r2SCAN run on triclinic Ba2 F18 Zn7 (P-1, triclinic), at 300 K finished: phonon thermal conductivity = 1.8 W/(m K), phonon thermal conductivity of the isotopically pure crystal = 1.8 W/(m K), polycrystalline lattice thermal conductivity (100 nm grain size) = 1.6 W/(m K), lattice thermal diffusivity αL = 0.64 mm²/s, isochoric heat capacity per unit volume = 2.88 MJ/(m³ K), heat-capacity-weighted relative anharmonic linewidth (% of phonon frequency) = 4.7
r2SCAN run on orthorhombic Ca1 O6 Pd1 Pt2 (Cmmm, orthorhombic), at 300 K finished: percentage ratio of third-order to harmonic forces under classical thermal sampling = 13, 4ph percentage of the scattering rate of heat-carrying modes = 5, wave-like tunneling share of κL in percent = 0.00
r2SCAN run on cubic P4 Th3 (I-43d, cubic) finished: (∂Eg/∂T)_V at 300 K = -0.12 meV/K, electron-phonon zero-point renormalization of the band gap (fixed lattice) = -38 meV, electron-phonon renormalization of the band gap at 300 K (fixed lattice) = -61 meV
r2SCAN+rVV10 and r2SCAN run on PdGeO4 (C2/m) finished: averaged LO-phonon energy ELO = 70 meV